First-principles data

Within r2SCAN+U+rVV10, CaMnO3 (Pnma) is found to have a net magnetic moment of 0.0 μB/atom.
MnCrO4H (P21, No. 4) was studied in r2SCAN+U, where its net magnetic moment equals 0.0 μB/atom.
TiMgO2 (P63/mmc, No. 194) was studied in r2SCANh, where its net magnetic moment equals 0.0 μB/atom.
GaCaNaN2 (P2/m, No. 10) was studied in r2SCAN+rVV10, where its net magnetic moment equals 0.0 μB/atom.
Within GGA-PBE, AuEuSrAs (F-43m, No. 216) is found to have a net magnetic moment of 1.8 μB/atom.
Sn2SbSe2I3 (Cmc21, No. 36) was studied in r2SCAN+rVV10, where its net magnetic moment equals 0.0 μB/atom.
BiLuSe3 (Fddd, No. 70) was studied in r2SCAN+rVV10, where its net magnetic moment equals 0.0 μB/atom.
SnGe2Br4 (P-3m1, No. 164) was studied in r2SCAN+rVV10, where its net magnetic moment equals 0.0 μB/atom.
OsCo3Lu2Si4 (P-4m2, No. 115) was studied in r²SCAN, where its net magnetic moment equals 0.0 μB/atom.
Ba4Fe2Te4I5 (I4/m) was studied in r2SCAN+rVV10, where its net magnetic moment equals 0.0 μB/atom.
Ta2HfCAs (Cmcm, No. 63) was studied in r²SCAN, where its net magnetic moment equals 0.0 μB/atom.
Within r2SCAN+rVV10, ordered PbTe0.75Se0.25 (R3m, No. 160) is found to have a net magnetic moment of 0.0 μB/atom.
Within HSE, NaP2N3F2 (P3) is found to have a net magnetic moment of 0.0 μB/atom.
LiGd4Zn (P4/mmm) was studied in GGA-PBE, where its net magnetic moment equals 0.0 μB/atom.
Within HSE, CuSrSF (P4/nmm, No. 129) is found to have a net magnetic moment of 0.0 μB/atom.
Ag2ZnC2O6 (R-3, No. 148) was studied in r²SCAN, where its net magnetic moment equals 0.0 μB/atom.